Computed values

AlB2-type MgB$_2$ [No. 191] | DFT-r2SCAN | density of states within about 0.4 eV of the Fermi level 0.211 states/eV per atom